Q: What does r2SCAN shifted to the HSE06 gap give for V2O5 in Fdd2?
A: The n_a(589 nm) is 1.90, the real part of the refractive index for E ∥ b at 589 nm is 1.87 and the refractive index along the c axis at 589 nm is 1.89.
Experimentally, V2O5 (Pmmn) has a refractive index of 2.42.

Task: estimate the r2SCAN+rVV10 shifted to the HSE06 gap result for CH6ClNO in Pbcm.
Answer: n_a(589 nm) 1.57, real part of the refractive index for E ∥ b at 589 nm 1.60 and refractive index along the c axis at 589 nm 1.59

Q: What does r2SCAN+U shifted to the HSE06 gap give for tetragonal NiPdUO6 in P4_2nm?
A: The real part of the refractive index at 589 nm with the electric field perpendicular to c is 2.96 and the refractive index along the c axis at 589 nm is 2.98.

Q: What does r2SCAN shifted to the HSE06 gap give for monoclinic Be2GeCl6 in C2/c?
A: The index of refraction at 589 nm for light polarized 35° from the c-axis is 1.89, the real part of the refractive index for E ∥ b at 589 nm is 1.91 and the 589 nm refractive index along an indicatrix axis inclined at 47° to a is 1.96.

Q: What does r2SCAN shifted to the HSE06 gap give for orthorhombic YCuSnSe2S in Cmcm?
A: The n_a(589 nm) is 3.88, the real part of the refractive index for E ∥ b at 589 nm is 3.75 and the refractive index along the c axis at 589 nm is 3.70.

Task: estimate the r2SCAN+U shifted to the HSE06 gap result for Mn2InTaO6 in R3.
Answer: real part of the refractive index at 589 nm with the electric field perpendicular to c 2.13 and refractive index along the c axis at 589 nm 2.08

Q: What does r2SCAN+rVV10 shifted to the HSE06 gap give for monoclinic CsRbAs2S4 in C2?
A: The real part of the refractive index for E ∥ b at 589 nm is 1.99, the 589 nm refractive index along an indicatrix axis inclined at 9° to a is 2.28 and the RI at 589 nm (close to the ab-plane normal) is 3.08.

Q: What does r2SCAN+rVV10 shifted to the HSE06 gap give for monoclinic NaUBr4 in C2/m?
A: The index of refraction at 589 nm for light polarized 31° from the c-axis is 1.91, the 589 nm refractive index along an indicatrix axis inclined at 20° to a is 1.98 and the real part of the refractive index for E ∥ b at 589 nm is 2.29.

Task: estimate the r2SCAN+U shifted to the HSE06 gap result for triclinic SnV3O8 in P1.
Answer: index of refraction at 589 nm for light polarized 17° from the c-axis 2.62, principal refractive index at 589 nm (16° from b) 2.94 and 589 nm refractive index along an indicatrix axis inclined at 20° to a 3.08

Q: What does r2SCAN+U shifted to the HSE06 gap give for triclinic V2Si2O7 in P-1?
A: The 589 nm refractive index along an indicatrix axis inclined at 46° to a is 1.79, the index of refraction at 589 nm for light polarized 47° from the c-axis is 1.90 and the principal refractive index at 589 nm (37° from b) is 1.96.

Task: estimate the r2SCAN shifted to the HSE06 gap result for rhombohedral Ba3CaIrO6 in R-3c.
Answer: real part of the refractive index at 589 nm with the electric field perpendicular to c 1.86 and refractive index along the c axis at 589 nm 1.63

Q: What does r2SCAN shifted to the HSE06 gap give for tetragonal AcScO2S in P4mm?
A: The real part of the refractive index at 589 nm with the electric field perpendicular to c is 2.15 and the refractive index along the c axis at 589 nm is 2.19.

Task: estimate the r2SCAN+U+rVV10 shifted to the HSE06 gap result for Sr2PbMnBr8 in P2/m.
Answer: 589 nm refractive index along an indicatrix axis inclined at 40° to a 1.92, index of refraction at 589 nm for light polarized 40° from the c-axis 1.96 and real part of the refractive index for E ∥ b at 589 nm 2.01

Q: What does r2SCAN shifted to the HSE06 gap give for monoclinic AgPO3 in P2_1/c?
A: The real part of the refractive index for E ∥ b at 589 nm is 1.74, the index of refraction at 589 nm for light polarized 35° from the c-axis is 1.75 and the 589 nm refractive index along an indicatrix axis inclined at 15° to a is 1.80.

Task: estimate the r2SCAN+rVV10 shifted to the HSE06 gap result for orthorhombic Rb2B2P2S9 in Pmn2_1.
Answer: n_a(589 nm) 2.24, real part of the refractive index for E ∥ b at 589 nm 2.19 and refractive index along the c axis at 589 nm 2.19

Q: What does r2SCAN+rVV10 shifted to the HSE06 gap give for triclinic C30H39N3O7 in P1?
A: The principal refractive index at 589 nm (54° from b) is 1.57, the 589 nm refractive index along an indicatrix axis inclined at 33° to a is 1.69 and the index of refraction at 589 nm for light polarized 28° from the c-axis is 1.71.

Q: What does r2SCAN shifted to the HSE06 gap give for tetragonal CuAlGeS4 in I-4?
A: The real part of the refractive index at 589 nm with the electric field perpendicular to c is 2.54 and the refractive index along the c axis at 589 nm is 2.56.

Q: What does r2SCAN+rVV10 shifted to the HSE06 gap give for orthorhombic KTl2I3 in Immm?
A: The n_a(589 nm) is 2.26, the real part of the refractive index for E ∥ b at 589 nm is 2.33 and the refractive index along the c axis at 589 nm is 2.26.

Task: estimate the r2SCAN+rVV10 shifted to the HSE06 gap result for orthorhombic RbAlBr4 in Pnma.
Answer: n_a(589 nm) 1.74, real part of the refractive index for E ∥ b at 589 nm 1.73 and refractive index along the c axis at 589 nm 1.73

Task: estimate the r2SCAN+U shifted to the HSE06 gap result for rhombohedral YFeO3 in R-3c.
Answer: real part of the refractive index at 589 nm with the electric field perpendicular to c 2.29 and refractive index along the c axis at 589 nm 2.19

Task: estimate the r2SCAN+U shifted to the HSE06 gap result for epidote (Ca2FeAl2Si3O12(OH)).
Answer: index of refraction at 589 nm for light polarized 12° from the c-axis 1.73, real part of the refractive index for E ∥ b at 589 nm 1.75 and 589 nm refractive index along an indicatrix axis inclined at 38° to a 1.77
Experiment gives it a refractive index of 1.768 (epidote, at 589 nm, middle principal value).

Task: estimate the r2SCAN shifted to the HSE06 gap result for rhombohedral Y9Al5S21 in R3.
Answer: real part of the refractive index at 589 nm with the electric field perpendicular to c 2.59 and refractive index along the c axis at 589 nm 2.58

Task: estimate the r2SCAN shifted to the HSE06 gap result for Ta9NbO25 in I-4.
Answer: real part of the refractive index at 589 nm with the electric field perpendicular to c 2.16 and refractive index along the c axis at 589 nm 2.09

Q: What does r2SCAN+U shifted to the HSE06 gap give for Ca2Ni3O8 in C2/m?
A: The principal refractive index at 589 nm (axis close to the bc-plane normal) is 2.52, the index of refraction at 589 nm for light polarized 3° from the c-axis is 2.87 and the real part of the refractive index for E ∥ b at 589 nm is 2.88.